First-principles data

formula & space group & theory & result \\
\hline
CeInOSe2 & P4/nmm, No. 129 & r2SCAN & number of electrons in occupied 5d states per Ce atom 1.3; occupied Ce 5d band center relative to the Fermi level -4.26 eV; number of electrons in occupied 4f states per Ce atom 1.1; occupied Ce 4f band center relative to the Fermi level -0.91 eV; number of electrons in occupied 5s states per In atom 1.1; occupied In 5s band center relative to the Fermi level -6.16 eV \\
Na3Mg2NpSe6 & C2/m & r2SCAN & number of electrons in occupied 6d states per Np atom 2.5; number of electrons in occupied 5f states per Np atom 3.9; centre of gravity of the occupied Np 5f states with respect to the top of the valence band -0.82 eV; number of electrons in occupied 4p states per Se atom 4.9; centre of gravity of the occupied Se 4p states with respect to the top of the valence band -1.59 eV \\
Sc4MoAl3 & I4/mmm, No. 139 & r2SCAN & number of electrons in occupied 3d states per Sc atom 1.9; occupied Sc 3d band center relative to the Fermi level -1.36 eV; number of electrons in occupied 4d states per Mo atom 5.6; occupied Mo 4d band center relative to the Fermi level -0.96 eV; number of electrons in occupied 3p states per Al atom 2.5; occupied Al 3p band center relative to the Fermi level -2.02 eV \\
Sr2Cu2Au & C2/m & r2SCAN & number of electrons in occupied 3d states per Cu atom 9.9; occupied Cu 3d band center relative to the Fermi level -2.77 eV; number of electrons in occupied 5d states per Au atom 9.8; occupied Au 5d band center relative to the Fermi level -4.99 eV \\
ScZrFeCu & F-43m, No. 216 & r2SCAN & number of electrons in occupied 3d states per Cu atom 9.6; occupied Cu 3d band center relative to the Fermi level -3.43 eV \\
Ti4Sn2N & I4/mmm, No. 139 & r2SCAN & number of electrons in occupied 2p states per N atom 4.1; occupied N 2p band center relative to the Fermi level -5.76 eV \\
Tl2Cu2USe4 & C2/m & r2SCAN+rVV10 & number of electrons in occupied 6s states per Tl atom 1.9; centre of gravity of the occupied Tl 6s states with respect to the top of the valence band -5.45 eV; number of electrons in occupied 6p states per Tl atom 0.9; number of electrons in occupied 3d states per Cu atom 9.7; centre of gravity of the occupied Cu 3d states with respect to the top of the valence band -2.56 eV; number of electrons in occupied 6d states per U atom 2.5 \\
ordered ZnTe0.8Se0.2 & P3m1, No. 156 & r2SCAN+rVV10 & number of electrons in occupied 3d states per Zn atom 10; centre of gravity of the occupied Zn 3d states with respect to the top of the valence band -7.06 eV; number of electrons in occupied 5s states per Te atom 1.9; centre of gravity of the occupied Te 5s states with respect to the top of the valence band -11.34 eV; number of electrons in occupied 5p states per Te atom 5.1; centre of gravity of the occupied Te 5p states with respect to the top of the valence band -2.61 eV \\
YBi3O4Cl4 & Pmm2 & r2SCAN+rVV10 & number of electrons in occupied 2p states per O atom 5.0; centre of gravity of the occupied O 2p states with respect to the top of the valence band -2.44 eV; number of electrons in occupied 3p states per Cl atom 5.5; centre of gravity of the occupied Cl 3p states with respect to the top of the valence band -1.71 eV \\
Sr5Al6 & P-6m2, No. 187 & r2SCAN & number of electrons in occupied 3p states per Al atom 2.7; occupied Al 3p band center relative to the Fermi level -1.90 eV \\
GeSeF & C2/m, No. 12 & r2SCAN+rVV10 & number of electrons in occupied 4s states per Ge atom 1.2; centre of gravity of the occupied Ge 4s states with respect to the top of the valence band -8.97 eV; number of electrons in occupied 4p states per Ge atom 1.6; centre of gravity of the occupied Ge 4p states with respect to the top of the valence band -4.02 eV; number of electrons in occupied 4p states per Se atom 4.2; centre of gravity of the occupied Se 4p states with respect to the top of the valence band -2.34 eV \\
Zr6NbAl5 & P2/m, No. 10 & r2SCAN & number of electrons in occupied 4d states per Zr atom 3.2; occupied Zr 4d band center relative to the Fermi level -1.76 eV; number of electrons in occupied 4d states per Nb atom 4.4; occupied Nb 4d band center relative to the Fermi level -1.38 eV; number of electrons in occupied 3p states per Al atom 2.2; occupied Al 3p band center relative to the Fermi level -2.47 eV \\